DFT results

* trigonal ZnHg2S2Se (space group P3m1), neutral antisite Hg on the Zn sublattice, 24 atoms/cell: PBE0 theoretical widest gap near the Fermi level 1.062 eV, theoretical gap between filled and empty levels 1.062 eV
* orthorhombic PdCo3 (space group Imm2), (100) facet, 6.4-Å-thick slab: MACE-MPA-0 (machine-learned potential) surface energy 2.0 J/m²